First-principles data

At the B3LYP-D4/C-PCM with no outer waters level, [V(H₂PO₄)(H₂O)₅]2+ in water (octahedral, triplet, ligand bound by 1 phosphoryl O, protonated at phosphoryl O ×2; ligand, in any protonation state: phosphate) shows a r(O–H) for the most positive H of 0.973 Å, a vibrational ZPE of 430.9 kJ/mol and a CN_V of 6.

According to rev-vdW-DF2, the band of the symmetric N-H stretch of NH2 bonded to Mo and N (one mode per cell) at the reacting site after the step N2H4 → NHNH2* + H* (N2H4 dissociates at a bond to H) on adsorbate-free Mo(110) (1.1 nm² per periodic cell) (remark: not checked against measurements; the product may have lower forms) has a surface-normal component of the infrared intensity per cell of 2.4 km/mol.

At the r²SCAN level, a Ga atom (bonded to 4 O; 3.97 Å from the defect) at interstitial H (charge -1; as H on metal; nearest metals Zn at 1.6 Å, Zn at 1.7 Å, In at 2.9 Å, In at 2.9 Å and Zn at 3.0 Å) in amorphous In-Ga-Zn-O (In:Ga:Zn = 1:1:4) (remark: not checked against measurements; a learned potential made the glass; usually not the lowest form at this charge; without the cell's charged background, about 0.2 eV higher per unit of positive charge; with the core hole its sign may differ) shows a Ga 1s BE shift (initial state only) vs. mean Ga BE of the defect-free film of 0.21 eV and an initial-state Ga 1s core-level shift (CLS) from the same atom's binding energy in the pristine structure of 0.07 eV.

At the PBEsol on r²SCAN geometries level, In migration by the vacancy mechanism in HfN [Fm-3m] (on Hf's site, paired with a vacancy of Hf) (remark: the same calculation in r2SCAN missed its lab check) shows an extrinsic diffusion activation energy (fixed vacancy concentration) of 4.55 eV.

According to optB88-vdW//rev-vdW-DF2, HCOOH* → HCO* + OH* on the Rh(111) surface with 1.9 (Cp) nm⁻² preadsorbed (slab cell with a surface area of 1.57 nm²) (remark: the same calculation in rev-vdW-DF2 missed its lab check on clean surfaces' barriers) has a reverse Ea relative to isolated adsorbed products of 0.45 eV.

At the r²SCAN+rVV10 level, the ligand transfer F* + Ga(NMe2)3 → NMe2* + GaF(NMe2)2, which hands NMe2 to a top In atom (originally bonded to 3 O and 3 F) on F-terminated bixbyite In₂O₃(111) (3.4 F nm⁻²) (1.78 nm² slab cell) shows a r(N-In) at the TS, bond formed of 2.29 Å, a r(Ga-F) at the TS, bond formed of 2.06 Å, an interatomic Ga-N distance in the activated complex (bond cleaved by the reaction) of 2.48 Å, a r‡(F-In), shorter of two cleaved bonds of 3.13 Å, a F-In distance at the transition state, a bond that the reaction breaks, longer of two of 4.09 Å and a lower bound on the magnitude of the transition-state imaginary frequency of 62 cm-1.

At the r²SCAN+rVV10 level, the reaction O-H* + Ta(NtBu)(NEt2)3 → O-Ta(NtBu)(NEt2)2* + HNEt2 (first ligand exchange) on hydroxylated monoclinic ZrO2(001), with 7.5 bridging OH per nm² (1.07 nm² cell) (remark: not checked against measurements) shows a reactant adsorption energy (negative if bound) of -1.66 eV, a net reaction energy including product desorption, from separated reactants to separated products of -0.96 eV, an E(separated products, best site found) − E(separated reactants) of -2.57 eV, an energy of reaction from isolated reactants to adsorbed products, before any product desorbs of -1.87 eV and a desorption energy of the gaseous product of 0.91 eV.

According to ωB97M-V without VV10//ωB97X-D3(BJ), gaseous Mo(CO)5(thf) (name: pentacarbonyl(tetrahydrofuran)molybdenum) has a μ of 7.25 D.

According to r²SCAN, an O atom (bonded to 1 In and 2 Ga; 3.79 Å from the defect) at an O vacancy (charge 0; the missing O was bonded to 1 In and 2 Ga; nearest metals In at 1.4 Å, Ga at 1.5 Å, Ga at 2.5 Å, In at 3.4 Å and Ga at 3.6 Å) in amorphous In-Ga oxide (In:Ga = 1:5) (remark: such values missed their lab check; a learned potential made the glass) has a nuclear quadrupole coupling constant C_Q of ¹⁷O of 4.95 MHz and a ηQ of 0.55.

At the r²SCAN level, B trapped at a vacancy of N in Ti2N [P42/mnm] (B next to 6 Ti, including the vacancy's formation, B taken from B2H6 with release of H2, removed N referred to the pure element) (remark: not checked against measurements) shows a solution energy without ZPE correction of 3.26 eV and a ZPE-corrected solution energy of 2.93 eV.

According to r²SCAN-D4//ωB97X-D3(BJ), the gas-phase dissociative electron attachment e⁻ + MnEt(CO)4 → Mn(CO)4 + C2H5⁻ (remark: not checked against measurements; the double hybrid and the other functionals disagree; a ground state's spin is unsure) has a thermodynamic threshold energy at 0 K of 2.93 eV.

According to HSE06 on r²SCAN geometries, a Zn atom (bonded to 4 O at 1.93 to 2.03 Å) in amorphous In-Ga-Zn-O (In:Ga:Zn = 1:3:6) (defect-free, melt-quenched sample 6) (remark: such values missed their lab check; a learned potential made the glass) has an electric quadrupole interaction constant C_Q(⁶⁷Zn) of 26.8 MHz.

According to harmonic transition-state theory on RPBE//rev-vdW-DF2, the surface step AlH(CH₃)₂(ads) → AlH(CH₃)(ads) + CH₃(ads) on Al/Ni-terminated NiAl(110) with a preadsorbed CH₂CHCH₂ coverage of 3.2 nm⁻² (slab cell with a surface area of 0.94 nm²) (remark: the saddle has no imaginary mode on a rigid slab) has a log10(k1/s⁻¹), forward step, T = 200 °C of 7.9, a log10(k1/s⁻¹), forward step, T = 300 °C of 8.8, a log10(k1/s⁻¹), forward step, T = 400 °C of 9.4, a lg(k_rev/s⁻¹) at 300 °C, site-normalised, unit coverages of 7.7 and a base-10 logarithm of the reaction probability per incident gas molecule at 300 °C, if not blocked by the layer of -6.9.

According to HSE, a vacant O site near the interface of orthorhombic-phase HfO₂(100) on amorphous Al₂O₃ (d = 1.9 Å from interface 2 into a-Al₂O₃, local coordination 3 × Al) (remark: one site in one model; not converged with the cell's size; a lower structure may be missing; this method missed its lab check) has a (+2/0) charge transition level above the VBM of orthorhombic HfO₂ of 3.74 eV, a (+2/0) transition level below the conduction band minimum of orthorhombic HfO₂ of 2.29 eV, a (+2/0) charge transition level above the a-Al₂O₃ VBM of 3.30 eV and a (+2/0) charge transition level below the CBM of amorphous Al₂O₃ of 2.14 eV.

According to GGA-PBEsol, perovskite BaZrO3 with 2 Y for Ba and 1 Ba vacancy in 8 formula units (lowest arrangement found, stress-free, space group Pmm2, pseudocubic axes a ≤ b ≤ c) (remark: not checked against measurements; includes local shifts around the defects) has an average polar displacement of Zr along a of 0.090 Å, a mean polar off-centring of zirconium along the b axis of 0.000 Å and a site-averaged Zr polar displacement δc of 0.000 Å.

At the ωB97M-V/SMD//B3LYP-D4 level, the transition state in the aqueous oxidation of the Ge-Ge bond of GeH2(GeH3)-GeH3 (a cluster model of germanium) by H2O2 (no further explicit waters, etchant at 1 mol/L, one-step oxidation; at this point: 2 Ge-O bonds form, Ge-Ge breaks, O-O breaks and H transfer) (remark: a closed shell was kept, though an open one is lower; probably too high, as this functional overestimates saddles with a long O-O bond) shows a Wiberg bond index (WBI) for the Ge-Ge bond to the departing group of 0.62, an IAO-derived charge of the germanium center of 0.28 e, an intrinsic atomic orbital (IAO) charge of the departing germanium of 0.42 e and a Wiberg bond index of the forming Ge–O bond of 0.27.

At the RPBE//rev-vdW-DF2 level, IrCl3 adsorbed on Ir(111) precovered with 21.3 B per nm² (1.03 nm² cell) (remark: the same calculation in rev-vdW-DF2 missed its lab check on clean surfaces; the surface itself rearranges; it may split as it lands; the search may have missed a lower arrangement of the layer) shows an adsorption energy E_ads (negative = bound) of -3.94 eV.

According to r²SCAN on HSE06 geometries, a Li–Fe defect pair (Liᵢ–Fe_{Ga}) in beta-gallium(III) oxide [C2/m, No. 12] (charge +1, spin 5/2, on the Ga site with 6 O at a mean 2.00 Å, about C1 symmetry, nucleus: O with 3 Ga at 1.86 to 2.11 Å and 1 Fe at 2.05 Å, 2.05 Å from the atom with the most spin) has a ¹⁷O quadrupolar coupling constant CQ of -2.60 MHz and a net spin within the atom's Voronoi cell of 0.098 electrons.

According to RPBE, Pd at the Σ13 (510) symmetric tilt grain boundary about [001] in fcc Cu (0.98 nm² per solute atom) (remark: only its sign in r2SCAN was checked against measurements) has a Rice-Wang change in work of separation per solute atom, solute at its most stable site on either fracture surface (negative if embrittling) of 0.28 eV.

According to r²SCAN+rVV10, the reaction Sn* + 4 F* + 2 CH3SH(g) → Sn vacancy + SnF2(SCH3)2(g) + 2 HF(g) at a top Sn atom (originally bonded to 6 F) on (001)-oriented SnF₄ surface (1.65 nm² slab cell) (remark: this method missed its lab check on which materials etch) has a ΔE_overall per atom removed of 4.03 eV.

According to HSE, interstitial O atom in the vicinity of the a-Al₂O₃/a-InGa₃Zn₂O₈ interface (0.8 Å deep in a-InGa₃Zn₂O₈ from interface 1, 1 O + 1 Zn bonded in charge state +1, 1 Al + 1 Ga + 1 Zn bonded in charge state -2) (remark: one site in one model; a metastable level; the glass itself may hold the carrier; includes a wider rearrangement of the stack; the defect moves or rebonds away from this site; its depth differs with its charge; this method missed its lab check) has a (0/-1) charge transition level above the a-InGa₃Zn₂O₈ VBM of 2.72 eV, a (0/-1) charge transition level below the CBM of amorphous InGa₃Zn₂O₈ of 0.14 eV, a (0/-1) charge transition level above the a-Al₂O₃ VBM of 2.47 eV and a (0/-1) charge transition level below the CBM of amorphous Al₂O₃ of 2.97 eV.

According to HISS, a H–F defect pair (Hᵢ–F_{O}) in corundum (aluminum oxide) (N↑ − N↓ equivalent to 1 μB at q = +1 and 0 μB at q = 0) (remark: one charge is never the lowest (negative U); such values missed their lab check) has a vertical emission energy for radiative capture of an electron by the defect in charge state +1 of 1.91 eV, a vertical absorption energy for exciting an electron from the defect at charge 0 to the conduction band of 8.09 eV, a classical (Franck-Condon) emission energy for radiative hole capture at charge 0 of 1.35 eV and a vertical absorption energy for exciting a valence band electron to the defect at charge +1 of 7.53 eV.

At the r²SCAN + T-matrix level, F at an interstitial site (Fᵢ) in wurtzite zinc(II) oxide [P6₃mc, No. 186] (charge state -1) (remark: not checked against measurements; the defect's scattering is probably a little low; a charged defect's resonance can depend on the cell's size) shows a ν_res, lowest resonant scattering frequency of phonons, sharp or broad, from phase shifts of 5.6 THz.

According to RPBE//r²SCAN+rVV10, the reaction O-VCl3* + NH3 → O-VCl2(NH2)* + HCl (co-reactant's ligand exchange; following O-H* + VCl4 → O-VCl3* + HCl; the grafted V is bonded to one O and one OH of the surface) on α-cristobalite SiO₂(101) with 4.9 single Si-OH groups per nm² (in-plane supercell area 1.63 nm²) (remark: not checked against measurements) has a reactant adsorption energy (negative if bound) of -1.03 eV, a net reaction energy including product desorption, from separated reactants to separated products of 0.22 eV, an E(separated products, best site found) − E(separated reactants) of 0.08 eV, an energy of reaction from isolated reactants to adsorbed products, before any product desorbs of 0.50 eV and a desorption energy of the gaseous product of -0.28 eV.